{"compound": "zinc blende SiGe", "space_group": "F-43m", "system": "B-for-Ge substitution next to H at an interstitial site, an ordered alloy, charge -1, spin 1/2, about C3v symmetry, nucleus: Si with 4 Ge at 2.40 to 2.41 Å, 6.79 Å from the atom with the most spin, mean of 3 alike", "method": "DD-PBE0 on HSE06 geometries", "remark": "this charge is never the stable one; probably depends on the cell's size; rough, as it's sensitive to the k-mesh; the isotropic part lacks core polarization", "²⁹Si Fermi contact term [MHz]": -10.1, "anisotropic ²⁹Si hyperfine constant b (A∥ = a + 2b) [MHz]": -0.03}
{"compound": "silicon", "system": "B substitutional next to Co at an interstitial site, charge 0, spin 1, about C3v symmetry, nucleus: Si with 4 Si at 2.35 to 2.37 Å, 4.4 Å from the atom with the most spin, mean of 6 alike", "method": "PBEsol on HSE06 geometries", "remark": "the isotropic part lacks core polarization", "²⁹Si Fermi contact term [MHz]": -3.93, "anisotropic ²⁹Si hyperfine constant b (A∥ = a + 2b) [MHz]": -1.01}
{"compound": "4H-SiC", "space_group": "P63mc", "system": "B on C's site next to B on C's site, 4H polytype, charge -1, spin 1/2, on the quasi-cubic site of C and the quasi-cubic site of C, about Cs symmetry, nucleus: Si with 4 C at 1.88 to 1.89 Å, 4.78 Å from the atom with the most spin, mean of 2 alike", "method": "DD-PBE0 on HSE06 geometries", "remark": "the isotropic part lacks core polarization", "²⁹Si Fermi contact term [MHz]": -5.48, "anisotropic ²⁹Si hyperfine constant b (A∥ = a + 2b) [MHz]": -1.59}
{"compound": "disilicon dinitride oxide", "space_group": "Cmc21", "system": "N monovacancy next to H at an interstitial site, charge -1, spin 1/2, about C1 symmetry, nucleus: Si with 1 O at 1.68 Å, 2 N at 1.78 to 1.80 Å and 1 Si at 2.52 Å, 2.69 Å from the atom with the most spin", "method": "r2SCAN on HSE06 geometries", "remark": "this charge is never the stable one; the isotropic part lacks core polarization", "²⁹Si Fermi contact term [MHz]": -79.2, "anisotropic ²⁹Si hyperfine constant b (A∥ = a + 2b) [MHz]": -17.8}
{"compound": "beta-silicon nitride", "space_group": "P63/m", "system": "P-for-Si substitution next to a P-for-Si substitution, charge -1, spin 1/2, about C1 symmetry, nucleus: Si with 4 N at 1.73 to 1.75 Å, 2.88 Å from the atom with the most spin", "method": "PBEsol on HSE06 geometries", "remark": "this charge is never the stable one; the isotropic part lacks core polarization", "²⁹Si Fermi contact term [MHz]": -35.5, "anisotropic ²⁹Si hyperfine constant b (A∥ = a + 2b) [MHz]": -2.29}
{"compound": "α-quartz SiO2", "space_group": "P3221", "system": "Ir on Si's site, charge +2, spin 1/2, about C2 symmetry, nucleus: Si with 4 O at 1.58 to 1.74 Å, 3.23 Å from the atom with the most spin, mean of 2 alike", "method": "DD-PBE0 on HSE06 geometries", "remark": "the isotropic part lacks core polarization", "²⁹Si Fermi contact term [MHz]": 2.44, "anisotropic ²⁹Si hyperfine constant b (A∥ = a + 2b) [MHz]": -0.41}
{"compound": "monoclinic hafnium oxide", "space_group": "P21/c", "system": "Si-for-Hf substitution next to the O self-interstitial, charge -1, spin 1/2, about C1 symmetry, nucleus: Si with 4 O at 1.63 to 1.66 Å, part of the defect, 3.09 Å from the atom with the most spin", "method": "PBEsol on HSE06 geometries", "remark": "this charge is never the stable one; the isotropic part lacks core polarization", "²⁹Si Fermi contact term [MHz]": 3.24, "anisotropic ²⁹Si hyperfine constant b (A∥ = a + 2b) [MHz]": -2.34}